| crystal | system | method | remark | O 1s binding energy shift in the initial-state approximation, relative to the O mean in the pristine film [eV] | initial-state ΔBE(O 1s) vs. the same atom without the defect [eV] |
|---|---|---|---|---|---|
| amorphous InGaZnO4 generated with a cooling rate of 3 K/ps | O atom (neighbours Ga at 1.84 Å (which has 4 O), Ga at 1.86 Å (4 O), Zn at 2.07 Å (5 O); H at 2.27 Å; 2.27 Å from the defect) at interstitial H (charge -1; as H on metal; nearest metals In at 1.8 Å, Ga at 1.9 Å, Ga at 2.5 Å, Ga at 2.8 Å and In at 3.8 Å) | r2SCAN meta-GGA | not checked against measurements; a learned potential made the glass; usually not the lowest form at this charge; includes a lasting rearrangement of the glass; without the cell's charged background, about 0.2 eV higher per unit of positive charge; with the core hole its sign may differ | -0.11 | -0.72 |